{"formula": "amorphous In-Zn oxide (In:Zn = 1:1)", "case": "O atom (bonded to 1 In and 2 Zn at 1.92 to 2.06 Å), defect-free, quenched sample 7", "xc": "r²SCAN with semicore states", "remark": "such values missed their lab check; a learned potential made the glass", "quadrupole coupling C_Q of ¹⁷O [MHz]": 3.50}
{"formula": "amorphous In-Ga-Zn-O (In:Ga:Zn = 3:2:1)", "case": "O atom (bonded to 3 In and 1 Zn at 1.95 to 2.54 Å), quenched, defect-free, sample ID 3", "xc": "LAK on r²SCAN geometries", "remark": "such values missed their lab check; a learned potential made the glass", "quadrupole coupling C_Q of ¹⁷O [MHz]": 1.51}
{"formula": "amorphous In-Ga-Zn-O (In:Ga:Zn = 1:3:2)", "case": "O atom (bonded to 1 In, 1 Ga and 1 Zn; 2.35 Å from the defect) at interstitial H (charge +1; as a hydroxyl; nearest metals Ga at 2.5 Å, Ga at 2.5 Å, Ga at 3.3 Å, Zn at 3.4 Å and Ga at 3.5 Å)", "xc": "r2SCAN", "remark": "such values missed their lab check; a learned potential made the glass", "quadrupole coupling C_Q of ¹⁷O [MHz]": 4.53, "field-gradient asymmetry η": 0.25}
{"formula": "amorphous In-Ga-Zn-O (In:Ga:Zn = 1:2:1)", "case": "O atom (bonded to 2 In, 1 Ga and 1 Zn; 2.65 Å from the defect) at an O vacancy (charge 0; the missing O was bonded to 1 In and 2 Ga; nearest metals Ga at 1.5 Å, Ga at 1.6 Å, In at 2.3 Å, Zn at 2.9 Å and Zn at 2.9 Å)", "xc": "HSE06 on r²SCAN geometries", "remark": "such values missed their lab check; a learned potential made the glass", "quadrupole coupling C_Q of ¹⁷O [MHz]": -3.07}
{"formula": "amorphous In-Ga oxide (In:Ga = 1:5)", "case": "O atom (bonded to 1 In and 2 Ga; 3.18 Å from the defect) at an O vacancy with one H 3.0 Å away (charge -1; as H on metal; the missing O was bonded to 3 Ga; the metals nearest to the vacant site are Ga at 1.4 Å, Ga at 1.7 Å, Ga at 2.2 Å, Ga at 3.5 Å and Ga at 3.5 Å)", "xc": "r2SCAN", "remark": "such values missed their lab check; a learned potential made the glass; metals trap two of the electrons, and in HSE06 such forms are almost never as stable as charge +1; includes a lasting rearrangement of the glass; the sign means little, as η is near 1", "quadrupole coupling C_Q of ¹⁷O [MHz]": 3.11, "field-gradient asymmetry η": 0.93}
{"formula": "amorphous In-Zn mixed oxide with a molar In-to-Zn ratio of 1:3", "case": "O atom (bonded to 1 In and 3 Zn; 2.99 Å from the defect) at an O vacancy holding one H (charge -1; as H on metal; the missing O was bonded to 2 In and 2 Zn; nearest metals Zn at 2.1 Å, In at 2.2 Å, In at 2.3 Å, Zn at 2.8 Å and Zn at 3.0 Å)", "xc": "LAK on r²SCAN geometries", "remark": "such values missed their lab check; a learned potential made the glass; it may ionize in a larger cell; metals trap two of the electrons, and in HSE06 such forms are almost never as stable as charge +1", "quadrupole coupling C_Q of ¹⁷O [MHz]": -2.03}
{"formula": "amorphous In-Zn mixed oxide with a molar In-to-Zn ratio of 5:1", "case": "O atom (bonded to 3 In and 1 Zn at 2.07 to 2.46 Å), quenched, defect-free, sample ID 3", "xc": "r²SCAN with semicore states", "remark": "such values missed their lab check; a learned potential made the glass; the sign means little, as η is near 1", "quadrupole coupling C_Q of ¹⁷O [MHz]": -3.08}
{"formula": "amorphous Ga-Zn mixed oxide with a molar Ga-to-Zn ratio of 1:5", "case": "O atom (bonded to 1 Ga and 3 Zn; 2.82 Å from the defect) at an O vacancy (charge 0; the missing O was bonded to 4 Zn; nearest metals Zn at 1.6 Å, Zn at 1.7 Å, Zn at 1.7 Å, Zn at 2.0 Å and Zn at 3.1 Å)", "xc": "r2SCAN", "remark": "such values missed their lab check; a learned potential made the glass; the sign means little, as η is near 1", "quadrupole coupling C_Q of ¹⁷O [MHz]": 4.60, "field-gradient asymmetry η": 0.93}
{"formula": "amorphous In-Zn mixed oxide with a molar In-to-Zn ratio of 2:1", "case": "O atom (bonded to 3 In; 3.38 Å from the defect) at an O vacancy (charge 0; the missing O was bonded to 4 In; nearest metals In at 1.4 Å, In at 2.0 Å, In at 2.4 Å, In at 2.8 Å and Zn at 3.7 Å)", "xc": "HSE06 on r²SCAN geometries", "remark": "such values missed their lab check; a learned potential made the glass", "quadrupole coupling C_Q of ¹⁷O [MHz]": 5.16}
{"formula": "amorphous In-Ga-Zn-O (In:Ga:Zn = 4:1:1)", "case": "O atom (bonded to 2 In, 1 Ga and 1 Zn at 1.88 to 2.20 Å), quenched, defect-free, sample ID 7", "xc": "r²SCAN with semicore states", "remark": "such values missed their lab check; a learned potential made the glass", "quadrupole coupling C_Q of ¹⁷O [MHz]": -1.91}
{"formula": "amorphous In-Ga-Zn-O (In:Ga:Zn = 1:1:2)", "case": "O atom (bonded to 2 Ga and 1 Zn; 2.60 Å from the defect) at interstitial H (charge +1; as a hydroxyl; nearest metals Ga at 2.5 Å, In at 2.6 Å, In at 2.7 Å, Ga at 2.9 Å and Zn at 3.0 Å)", "xc": "LAK on r²SCAN geometries", "remark": "such values missed their lab check; a learned potential made the glass", "quadrupole coupling C_Q of ¹⁷O [MHz]": 4.62}
{"formula": "amorphous In-Ga-Zn oxide (In:Ga:Zn = 1:1:4)", "case": "O atom (bonded to 2 In and 2 Zn; 3.87 Å from the defect) at interstitial H (charge -1; as H on metal; nearest metals In at 1.8 Å, In at 2.1 Å, Zn at 2.2 Å, Zn at 2.4 Å and Zn at 3.2 Å)", "xc": "r2SCAN", "remark": "such values missed their lab check; a learned potential made the glass; usually not the lowest form at this charge", "quadrupole coupling C_Q of ¹⁷O [MHz]": 2.84, "field-gradient asymmetry η": 0.40}
{"formula": "amorphous In-Zn oxide (In:Zn = 1:2)", "case": "O atom (bonded to 2 In and 2 Zn; 2.61 Å from the defect) at an O vacancy holding one H (charge -1; as H on metal; the missing O was bonded to 3 In and 1 Zn; nearest metals In at 2.2 Å, In at 2.2 Å, Zn at 2.3 Å, In at 2.3 Å and In at 3.1 Å)", "xc": "HSE06 on r²SCAN geometries", "remark": "such values missed their lab check; a learned potential made the glass; it may ionize in a larger cell; metals trap two of the electrons, and in HSE06 such forms are almost never as stable as charge +1", "quadrupole coupling C_Q of ¹⁷O [MHz]": 2.19}
{"formula": "amorphous In-Ga-Zn oxide (In:Ga:Zn = 3:1:1)", "case": "O atom (bonded to 1 In and 2 Ga at 1.83 to 2.11 Å), defect-free, quenched sample 5", "xc": "LAK on r²SCAN geometries", "remark": "such values missed their lab check; a learned potential made the glass", "quadrupole coupling C_Q of ¹⁷O [MHz]": 4.38}
{"formula": "amorphous Ga2O3", "case": "O atom (bonded to 3 Ga at 1.82 to 1.94 Å) (the higher in coupling of 2 such), defect-free, quenched sample 8", "xc": "LAK on r²SCAN geometries", "remark": "such values missed their lab check; a learned potential made the glass", "quadrupole coupling C_Q of ¹⁷O [MHz]": 6.32}
{"formula": "amorphous In-Zn oxide (In:Zn = 1:5)", "case": "O atom (bonded to 4 Zn; 3.28 Å from the defect) at interstitial H (charge -1; as a hydroxyl; nearest metals Zn at 2.0 Å, Zn at 2.3 Å, Zn at 2.5 Å, Zn at 2.5 Å and Zn at 2.8 Å)", "xc": "HSE06 on r²SCAN geometries", "remark": "such values missed their lab check; a learned potential made the glass; it may ionize in a larger cell; metals trap two of the electrons, and in HSE06 such forms are almost never as stable as charge +1", "quadrupole coupling C_Q of ¹⁷O [MHz]": 2.95}
{"formula": "amorphous In-Ga-Zn oxide (In:Ga:Zn = 1:4:1)", "case": "O atom (bonded to 2 In and 1 Ga; 3.67 Å from the defect) at interstitial H (charge -1; as a hydroxyl; nearest metals Ga at 2.5 Å, Ga at 2.7 Å, In at 2.7 Å, In at 2.7 Å and Zn at 2.8 Å)", "xc": "HSE06 on r²SCAN geometries", "remark": "such values missed their lab check; a learned potential made the glass; metals trap two of the electrons, and in HSE06 such forms are almost never as stable as charge +1; includes a lasting rearrangement of the glass", "quadrupole coupling C_Q of ¹⁷O [MHz]": 4.31}
{"formula": "a-InGaZnO4 (cooling rate 3 K/ps)", "case": "O atom (bonded to 1 Ga and 3 Zn; 4.00 Å from the defect) at an O vacancy (charge 0; the missing O was bonded to 2 In and 2 Zn; nearest metals In at 1.9 Å, In at 1.9 Å, Zn at 2.2 Å, Zn at 2.3 Å and Ga at 3.4 Å)", "xc": "HSE06 on r²SCAN geometries", "remark": "such values missed their lab check; a learned potential made the glass", "quadrupole coupling C_Q of ¹⁷O [MHz]": 3.15}
{"formula": "amorphous Ga-Zn oxide (Ga:Zn = 5:1)", "case": "O atom (bonded to 3 Ga; 3.46 Å from the defect) at interstitial H (charge -1; as H on metal; nearest metals Ga at 1.6 Å, Ga at 2.7 Å, Ga at 3.2 Å, Ga at 3.2 Å and Zn at 3.4 Å)", "xc": "LAK on r²SCAN geometries", "remark": "such values missed their lab check; a learned potential made the glass; usually not the lowest form at this charge; includes a lasting rearrangement of the glass; the sign means little, as η is near 1", "quadrupole coupling C_Q of ¹⁷O [MHz]": -3.75}
{"formula": "amorphous In-Ga-Zn-O (In:Ga:Zn = 2:1:2)", "case": "O atom (bonded to 2 In and 1 Ga; 2.90 Å from the defect) at interstitial H (charge +1; as a hydroxyl; nearest metals In at 2.6 Å, In at 2.7 Å, Ga at 2.7 Å, In at 2.8 Å and In at 3.0 Å)", "xc": "r2SCAN", "remark": "such values missed their lab check; a learned potential made the glass", "quadrupole coupling C_Q of ¹⁷O [MHz]": 4.62, "field-gradient asymmetry η": 0.38}
{"formula": "amorphous Ga-Zn mixed oxide with a molar Ga-to-Zn ratio of 2:1", "case": "O atom (bonded to 1 Ga and 2 Zn; 2.79 Å from the defect) at interstitial H (charge -1; as a hydroxyl; nearest metals Zn at 2.3 Å, Ga at 2.5 Å, Ga at 3.1 Å, Zn at 3.4 Å and Ga at 3.4 Å)", "xc": "LAK on r²SCAN geometries", "remark": "such values missed their lab check; a learned potential made the glass; metals trap two of the electrons", "quadrupole coupling C_Q of ¹⁷O [MHz]": 5.49}
{"formula": "amorphous In-Ga-Zn-O (In:Ga:Zn = 2:1:1)", "case": "O atom (bonded to 4 In; 3.83 Å from the defect) at interstitial H (charge -1; as H on metal; nearest metals In at 1.8 Å, In at 2.1 Å, In at 2.8 Å, Ga at 3.1 Å and In at 3.2 Å)", "xc": "HSE06 on r²SCAN geometries", "remark": "such values missed their lab check; a learned potential made the glass; usually not the lowest form at this charge", "quadrupole coupling C_Q of ¹⁷O [MHz]": -3.22}
{"formula": "amorphous Ga-Zn mixed oxide with a molar Ga-to-Zn ratio of 1:1", "case": "O atom (bonded to 2 Ga and 1 Zn; 3.10 Å from the defect) (the higher in coupling of 2 such) at an O vacancy (charge 0; the missing O was bonded to 1 Ga and 3 Zn; nearest metals Zn at 1.4 Å, Zn at 1.8 Å, Zn at 2.1 Å, Ga at 2.2 Å and Ga at 3.5 Å)", "xc": "r2SCAN", "remark": "such values missed their lab check; a learned potential made the glass", "quadrupole coupling C_Q of ¹⁷O [MHz]": 5.39, "field-gradient asymmetry η": 0.15}
{"formula": "amorphous In-Ga oxide (In:Ga = 1:1)", "case": "O atom (bonded to 2 In and 1 Ga at 1.91 to 2.14 Å), defect-free, quenched sample 8", "xc": "LAK on r²SCAN geometries", "remark": "such values missed their lab check; a learned potential made the glass", "quadrupole coupling C_Q of ¹⁷O [MHz]": 5.33}